Simulation summary

At the LAK on r2SCAN geometries level, an O atom (neighbours Ga at 1.88 Å (which has 4 O), Zn at 1.98 Å (4 O), In at 2.24 Å (7 O); 2.75 Å from the defect) at an O vacancy (charge +1; the missing O was bonded to 1 In, 2 Ga and 1 Zn; nearest metals Ga at 1.8 Å, Ga at 1.9 Å, In at 2.7 Å, Zn at 2.9 Å and Zn at 3.7 Å) in low-density non-crystalline InGaZnO4 (mass density 5.24 g/cm³) (remark: a learned potential made the glass; this form is never the stable one in HSE06) shows a net s spin on the atom (in its PAW sphere) of 0.004 electrons and a net p spin on the atom (in its PAW sphere) of 0.065 electrons.